ruthenium monoaluminide (Pm-3m, #221), Ta diffusing by the vacancy mechanism, begun from Ta on an Ru site and an Ru vacancy, lowest pair configuration with Ta relocated to an Al site by optB86b-vdW on r2SCAN geometries (remark: the same calculation in r2SCAN missed its lab check; an upper bound) => Ea for diffusion at constant cv 2.01 eV
In-Ga-O in the amorphous phase (In:Ga at. ratio 1:2), Ga atom (bonded to 4 O at 1.81 to 1.90 Å) (the higher in coupling of 2 such), pristine structure from quench run 6 by HSE06 on r2SCAN geometries (remark: such values missed their lab check; a learned potential made the glass) => C_Q (e²qQ/h) of ⁷¹Ga -15.5 MHz
Ga vacancy-H complex in the near-interface region of Al2O3 on (0001) GaN, Ga-face GaN(0001)/Al2O3, interface no. 1, 3.4 Å on the GaN side by TASK (remark: one site in one model; shallow levels aren't counted; the defect moves or rebonds away from this site; includes a wider rearrangement of the stack) => energetically favoured charge state with EF at the top of the GaN valence band 4 e, stable charge q at the GaN conduction-band edge Fermi level position -2 e
4H-SiC (P63mc), Be on Si's site next to Mg on Si's site, in its lowest form at each charge by DD-r2SCAN (remark: the spin is unsure; not checked against measurements) => relaxation volume in charge state -1 with the Fermi level at the valence band maximum 6.6 Å^3, relaxation volume for q = -1, EF at the CBM 6.1 Å^3, biaxial strain coefficient of the formation energy ((001) plane, tensile strain positive) in charge state -1, Fermi energy at the valence-band maximum -67 meV/%, rate of change of the formation energy with uniaxial-stress tensile strain along [100], q = -1, Fermi energy at the valence band edge, lowest value over orientations -65 meV/%, maximum strain derivative of the defect formation energy over orientations, uniaxial tension along [100], charge state -1, Fermi level at the VBM 26 meV/%